N2PtSr2 (I4/mmm)
functional: r2SCAN meta-GGA
average volume of strontium atoms by Bader partitioning: 17.7 Å³
average volume of platinum atoms by Bader partitioning: 26.1 Å³
average volume of nitrogen atoms by Bader partitioning: 16.9 Å³

Br2LaS2 (C2/m)
functional: HSE06 hybrid DFT
theoretical min. direct gap: 2.42 eV
theoretical E_gap with SO coupling: 2.40 eV

RbNa2BS3 (Pmmn)
functional: r²SCAN+rVV10
average volume of rubidium atoms by Bader partitioning: 30.8 Å³
average volume of sodium atoms by Bader partitioning: 9.5 Å³
average volume of boron atoms by Bader partitioning: 4.7 Å³
average volume of sulfur atoms by Bader partitioning: 37.9 Å³

Nb6Ta2V (P-1)
functional: r2SCAN meta-GGA
theoretical E_gap with SO coupling: 0.00 eV